Computed values

| Formula | System | Method | Remark | Mean electronic dielectric constant |
|---|---|---|---|---|
| Y,Sc-codoped polar orthorhombic (Pca2_1) Hf0.5Zr0.5O2 with Y on 3.12% and Sc on 3.12% of the cation sites and compensating vacancies on 1.56% of the O sites | zero pressure, one Hf15Zr15YScO63 SQS | r2SCAN+rVV10 | not checked against measurements | 4.83 |
| monoclinic (P21/c) HfO2 | clamped to the polar phase's (101) plane at 0% biaxial strain, in its own lowest orientation | PBEsol | not checked against measurements; the monoclinic phase is strongly distorted | 4.92 |
| Pca2₁ ZrO2 with 18.8% Cr on cation sites, compensated by vacancies on 4.69% of O sites | zero pressure, one Zr26Cr6O61 SQS | HSE06 | not checked against measurements; the polar phase is strongly distorted | 4.66 |
| Ni-doped, O-deficient tetragonal Hf0.5Zr0.5O2 (P42/nmc) with Ni on 9.38% of cation sites and compensating vacancies on 4.69% of O sites | zero pressure, one Zr15Hf14Ni3O61 SQS | LDA | not checked against measurements; the tetragonal cell is distorted, and is tetragonal only on average | 5.52 |
| Pca2₁ Hf0.5Zr0.5O2 with 12.5% Al on cation sites, compensated by vacancies on 3.12% of O sites | (111) film, εxx = εyy = 0%, single SQS cell (Hf14Zr14Al4O62) | r2SCAN+rVV10 | not checked against measurements; the polar phase is strongly distorted; a more distorted form of the stress-free polar phase is lower | 4.68 |
| polar orthorhombic (Pca21) ZrO2 with Ge on 12.5% of the cation sites, with the dopants filling adjacent cation planes in turn, normal to the polar phase's a axis | stress-free, Zr28Ge4O64 cell | r²SCAN | not checked against measurements | 4.96 |
| t-phase Hf0.5Zr0.5O2 (space group P42/nmc) with 3.12 cation% Sc and 3.12 cation% Ta | zero pressure, one Hf15Zr15ScTaO64 SQS | PBEsol | not checked against measurements | 5.40 |
| tetragonal ZrO2 (P42/nmc) with Si on 6.25% of cation sites in a layer-by-layer filling of adjacent cation planes normal to the polar phase's b axis | supercell of Zr30Si2O64, σij = 0 for all components | LDA | not checked against measurements | 5.47 |
| tetragonal (P42/nmc) Hf0.5Zr0.5O2 with Tb on 12.5% of the cation sites and compensating vacancies on 3.12% of the O sites | stress-free, one quasi-random Hf14Zr14Tb4O62 cell | r2SCAN+rVV10 | not checked against measurements; the tetragonal cell is distorted, and is tetragonal only on average; nearer to cubic than to tetragonal | 4.83 |
| Ce-doped tetragonal ZrO2 (P42/nmc) with 12.5% of the cation sites substituted | Zr28Ce4O64 SQS supercell, one configuration, matched to the polar phase's (001) plane at -2% biaxial strain, own lowest-energy orientation | LDA | not checked against measurements | 5.92 |
| polar orthorhombic (Pca21) ZrO2 with Ti on 12.5% of the cation sites | zero pressure, one Zr28Ti4O64 SQS | PBEsol | not checked against measurements | 5.77 |
| P21/c-phase Hf0.5Zr0.5O2 with 3.12% of the cation sites taken by Ta and 1.56% of the anion sites taken by N | zero pressure, one Zr16Hf15TaO63N SQS | PBEsol | not checked against measurements | 5.22 |
| Zr-doped tetragonal HfO2 (P42/nmc) with 75% of the cation sites substituted | zero pressure, one Zr24Hf8O64 SQS | r2SCAN+rVV10 | not checked against measurements | 5.02 |
| tetragonal (P42/nmc) ZrO2 with Sr on 6.25% of the cation sites and compensating vacancies on 3.12% of the O sites | clamped to the polar phase's (001) plane at 0% biaxial strain, in its own lowest orientation, one quasi-random Zr30Sr2O62 cell | r2SCAN+rVV10 | not checked against measurements; the tetragonal cell is distorted, and is tetragonal only on average | 4.93 |
| t-phase HfO2 (space group P42/nmc) with 6.25 cation% Ca and 6.25 cation% Mo | zero pressure, one Hf28Ca2Mo2O64 SQS | r2SCAN+rVV10 | not checked against measurements; the tetragonal cell is distorted, and is tetragonal only on average; the cell is held, and may deform if free | 4.83 |
| Sc-doped t-Hf0.5Zr0.5O2 (P42/nmc) with 6.25% cation substitution, 1.56% charge-compensating and 1.56% uncompensated O vacancies per O site | zero pressure, one Hf15Zr15Sc2O62 SQS | HSE06 | not checked against measurements; the tetragonal cell is distorted, and is tetragonal only on average | 4.69 |
| tetragonal (P42/nmc) HfO2 with Ce on 6.25% of the cation sites | clamped to the polar phase's (111) plane at +2% biaxial strain, in its own lowest orientation, one quasi-random Hf30Ce2O64 cell | r2SCAN+rVV10 | not checked against measurements; the tetragonal cell is distorted, and is tetragonal only on average | 4.86 |
| monoclinic P21/c HfO2 with 9.38% cation-site Pb doping and 4.69% of O sites vacant for charge compensation | zero pressure, one Hf29Pb3O61 SQS | PBEsol | not checked against measurements | 5.24 |
| Sr-doped, O-deficient tetragonal Hf0.5Zr0.5O2 (P42/nmc) with Sr on 6.25% of cation sites and compensating vacancies on 3.12% of O sites | Hf15Zr15Sr2O62 SQS supercell, one configuration, matched to the polar phase's (001) plane at -2% biaxial strain, own lowest-energy orientation | LDA | not checked against measurements; the tetragonal cell is distorted, and is tetragonal only on average | 5.23 |
| tetragonal (P42/nmc) Hf0.5Zr0.5O2 with Al on 6.25% of the cation sites and compensating vacancies on 1.56% of the O sites | clamped to the polar phase's (111) plane at +2% biaxial strain, in its own lowest orientation, one quasi-random Hf15Zr15Al2O63 cell | r2SCAN+rVV10 | not checked against measurements; the tetragonal cell is distorted, and is tetragonal only on average | 4.76 |
| Al-doped, O-deficient tetragonal HfO2 (P42/nmc) with Al on 18.8% of cation sites and compensating vacancies on 4.69% of O sites | zero pressure, one Hf26Al6O61 SQS | HSE06 | not checked against measurements; the tetragonal cell is distorted, and is tetragonal only on average | 4.11 |
| tetragonal-phase ZrO2 with space group P42/nmc | epitaxial constraint: polar phase (011), biaxial strain -2%, orientation chosen by lowest energy for this phase | r2SCAN+rVV10 | not checked against measurements | 5.12 |
| polar orthorhombic (Pca21) ZrO2 with Sn on 18.8% of the cation sites | zero pressure, one Zr26Sn6O64 SQS | LDA | not checked against measurements | 5.42 |
| polar orthorhombic (Pca21) ZrO2 with C on 6.25% of the cation sites | zero pressure, one Zr30C2O64 SQS | r²SCAN | not checked against measurements | 4.87 |
| monoclinic Hf0.5Zr0.5O2, space group P21/c, with Al on 9.38% and P on 9.38% of cation sites | zero pressure, one Hf13Zr13Al3P3O64 SQS | r²SCAN | not checked against measurements | 4.37 |
| t-phase HfO2 (space group P42/nmc) with 12.5 cation% Lu and 12.5 cation% Nb | zero pressure, one Hf24Lu4Nb4O64 SQS | LDA | not checked against measurements | 5.33 |
| Ca-doped, O-deficient tetragonal HfO2 (P42/nmc) with Ca on 6.25% of cation sites and compensating vacancies on 3.12% of O sites | Hf30Ca2O62 SQS supercell, one configuration, matched to the polar phase's (111) plane at 0% biaxial strain, own lowest-energy orientation | r2SCAN+rVV10 | not checked against measurements; the tetragonal cell is distorted, and is tetragonal only on average | 4.62 |
| Sc-doped, O-deficient tetragonal ZrO2 (P42/nmc) with Sc on 6.25% of cation sites and compensating vacancies on 1.56% of O sites | Zr30Sc2O63 SQS supercell, one configuration, matched to the polar phase's (111) plane at -1% biaxial strain, own lowest-energy orientation | PBEsol | not checked against measurements | 5.54 |
| polar o-phase of Hf0.5Zr0.5O2 (space group Pca2_1) doped with V at 12.5% of cation sites and charge-balanced by vacancies on 3.12% of cation sites | zero pressure, one Zr14Hf13V4O64 SQS | LDA | not checked against measurements | 5.73 |
| monoclinic P21/c Hf0.5Zr0.5O2 with 6.25% cation-site Al doping and 1.56% of O sites vacant for charge compensation | zero pressure, one Hf15Zr15Al2O63 SQS | HSE06 | not checked against measurements | 4.29 |
| Al-doped, O-deficient tetragonal Hf0.75Zr0.25O2 (P42/nmc) with Al on 12.5% of cation sites and compensating vacancies on 3.12% of O sites | zero pressure, one Hf21Zr7Al4O62 SQS | r2SCAN+rVV10 | not checked against measurements; the tetragonal cell is distorted, and is tetragonal only on average | 4.58 |
| tetragonal (P42/nmc) ZrO2 with Si on 3.12% of the cation sites and uncompensated vacancies on 3.12% of the O sites | stress-free, one quasi-random Zr31SiO62 cell | LDA | not checked against measurements | 6.10 |